First-principles data

Crystal & Space group & System & Theory & Remark & Result \\
\hline
SrPtAl2 & #166 & - & r2SCAN+SOC & - & D(E) averaged from about 0.2 eV below to about 0.2 eV above E_F 0.686 states/eV per atom; Fermi-surface average of v_F 3.999 10⁵ m/s \\
LuZrN2 & R-3m & - & HSE06 & - & D(E) averaged from about 0.2 eV below to about 0.2 eV above E_F 0.207 states/eV per atom; Fermi-surface average of v_F 9.209 10⁵ m/s \\
Ba2IrZnO6 & #225 & +2% (001) biaxial strain & PBEsol & not the ground state; doubtful: two programs disagree under PBEsol & D(E) averaged from about 0.2 eV below to about 0.2 eV above E_F 0.358 states/eV per atom; electron spin polarization in an energy window around E_F 30.78 % \\
CaPtZn2 & P4/mmm & - & rev-vdW-DF2 & - & D(E) averaged from about 0.2 eV below to about 0.2 eV above E_F 0.397 states/eV per atom \\
Sc2SbSe & P-6m2 & - & PBEsol & - & D(E) averaged from about 0.2 eV below to about 0.2 eV above E_F 0.496 states/eV per atom; Fermi-surface average of v_F 4.053 10⁵ m/s; Hill-averaged shear modulus G_H 45.60 GPa; VRH-averaged elastic modulus E 114.3 GPa; elastic stiffness coefficient c11 114.4 GPa; elastic stiffness coefficient c12 43.26 GPa \\
AuSn2 & Pnnm & - & r²SCAN & - & D(E) averaged from about 0.2 eV below to about 0.2 eV above E_F 0.339 states/eV per atom; isotropically averaged Drude plasma energy 5.797 eV; orientationally averaged ρλ figure of merit 15.03 10⁻¹⁶ Ω m² \\
PdCu2Ag & #123 & - & HSE06 & - & D(E) averaged from about 0.2 eV below to about 0.2 eV above E_F 0.206 states/eV per atom \\
ordered NbW0.5Mo0.5 & #47 & - & r²SCAN & - & D(E) averaged from about 0.2 eV below to about 0.2 eV above E_F 0.641 states/eV per atom; Fermi-surface average of v_F 7.105 10⁵ m/s; Hill-averaged shear modulus G_H 74.51 GPa; VRH-averaged elastic modulus E 202.2 GPa; VRH Poisson's ratio 0.357; longitudinal sound velocity v_l (polycrystalline) 5.378 km s⁻¹ \\
Ca2GaSn & #123 & - & PBEsol & - & D(E) averaged from about 0.2 eV below to about 0.2 eV above E_F 0.407 states/eV per atom; Fermi-surface average of v_F 7.830 10⁵ m/s; Hill-averaged shear modulus G_H 18.70 GPa; VRH-averaged elastic modulus E 48.64 GPa; elastic stiffness coefficient c11 77.47 GPa; elastic stiffness coefficient c12 5.82 GPa \\
AlB2-type ScB2 & #191 & +1.5% uniaxial deformation along [0001] & LDA & - & D(E) averaged from about 0.2 eV below to about 0.2 eV above E_F 0.321 states/eV per atom; Fermi-surface average of v_F 5.936 10⁵ m/s; strain-induced change in total energy 2.482 meV atom⁻¹; uniaxial stress (+ tensile, − compressive) 5.582 GPa \\
PtO2F & #20 & - & r²SCAN & doubtful: two programs disagree under PBEsol & D(E) averaged from about 0.2 eV below to about 0.2 eV above E_F 0.720 states/eV per atom \\
Nb2GaC MAX phase & P63/mmc & - & r²SCAN & - & D(E) averaged from about 0.2 eV below to about 0.2 eV above E_F 0.420 states/eV per atom \\
NiSi & #74 & lattice fixed to that of NiAl & HISS & - & D(E) averaged from about 0.2 eV below to about 0.2 eV above E_F 0.331 states/eV per atom; Fermi-surface average of v_F 5.780 10⁵ m/s \\
HfRhSi2 & Pmn21 & - & r2SCAN+rVV10 & - & D(E) averaged from about 0.2 eV below to about 0.2 eV above E_F 0.353 states/eV per atom \\
Cu3Al & #139 & lattice fixed to that of Co3Al & AM05 & - & D(E) averaged from about 0.2 eV below to about 0.2 eV above E_F 0.249 states/eV per atom; Fermi-surface average of v_F 12.12 10⁵ m/s \\
AgNbSe3 & #63 & - & WC & - & D(E) averaged from about 0.2 eV below to about 0.2 eV above E_F 0.117 states/eV per atom \\
TiAu2Al & #194 & - & PBEsol & - & D(E) averaged from about 0.2 eV below to about 0.2 eV above E_F 0.624 states/eV per atom; Hill-averaged shear modulus G_H 55.48 GPa; VRH-averaged elastic modulus E 148.5 GPa; elastic stiffness coefficient c11 232.8 GPa; elastic stiffness coefficient c12 126.1 GPa; elastic stiffness coefficient c13 98.91 GPa \\
ordered TiIn0.2Al0.8 & #123 & - & r2SCAN+rVV10 & - & D(E) averaged from about 0.2 eV below to about 0.2 eV above E_F 0.787 states/eV per atom \\
LaPtGa3 & I4mm & - & LDA (VWN) & - & D(E) averaged from about 0.2 eV below to about 0.2 eV above E_F 0.461 states/eV per atom \\
Al5P3NSb & #160 & - & r²SCAN & - & D(E) averaged from about 0.2 eV below to about 0.2 eV above E_F 0.092 states/eV per atom \\
GeIrF6 & #148 & - & PBEsol & doubtful & D(E) averaged from about 0.2 eV below to about 0.2 eV above E_F 0.724 states/eV per atom \\
TaNbInC & #164 & - & WC & - & D(E) averaged from about 0.2 eV below to about 0.2 eV above E_F 0.438 states/eV per atom \\
Ru2Al3 & #139 & -2% uniaxial deformation along [100] & r2SCAN-L & - & D(E) averaged from about 0.2 eV below to about 0.2 eV above E_F 0.277 states/eV per atom; strain-induced change in total energy 4.677 meV atom⁻¹; uniaxial stress (+ tensile, − compressive) -5.306 GPa \\
MoTaC2 & #156 & - & MS1 & - & D(E) averaged from about 0.2 eV below to about 0.2 eV above E_F 0.440 states/eV per atom \\
MgAl & #123 & - & AM05 & - & D(E) averaged from about 0.2 eV below to about 0.2 eV above E_F 0.405 states/eV per atom; Fermi-surface average of v_F 11.68 10⁵ m/s \\
TiWN & P31m & - & HSE06 & - & D(E) averaged from about 0.2 eV below to about 0.2 eV above E_F 0.298 states/eV per atom \\
Au3InSb & P-6m2 & - & PBEsol & - & D(E) averaged from about 0.2 eV below to about 0.2 eV above E_F 0.497 states/eV per atom; elastic stiffness coefficient c11 102.0 GPa; elastic stiffness coefficient c12 113.5 GPa; elastic stiffness coefficient c13 74.84 GPa; elastic stiffness coefficient c33 140.5 GPa; elastic stiffness coefficient c44 -3.22 GPa \\
B19 TiAu & - & +1.5% (001) biaxial strain & r²SCAN & doubtful: the average over energy may be far from the value at the Fermi level itself, and can even change the other way & D(E) averaged from about 0.2 eV below to about 0.2 eV above E_F 0.753 states/eV per atom \\
MnPd5P & #123 & lattice fixed to that of MnNi5P & PBEsol & - & D(E) averaged from about 0.2 eV below to about 0.2 eV above E_F 0.229 states/eV per atom; electron spin polarization in an energy window around E_F 64.69 %; maximum atom-resolved spin moment 3.510 μ_B \\
SrGe2 & #166 & - & HSEsol & - & D(E) averaged from about 0.2 eV below to about 0.2 eV above E_F 0.120 states/eV per atom \\
MgRhZn & Amm2 & +2% biaxial strain in the (100) plane & HSE06 & - & D(E) averaged from about 0.2 eV below to about 0.2 eV above E_F 0.213 states/eV per atom; strain-induced change in total energy 8.235 meV atom⁻¹; avg. in-plane stress (+ = tension) 4.130 GPa \\
Mg2PtZn & #225 & - & r²SCAN & - & D(E) averaged from about 0.2 eV below to about 0.2 eV above E_F 0.280 states/eV per atom; Fermi-surface average of v_F 11.54 10⁵ m/s; isotropically averaged Drude plasma energy 7.912 eV; orientationally averaged ρλ figure of merit 9.437 10⁻¹⁶ Ω m² \\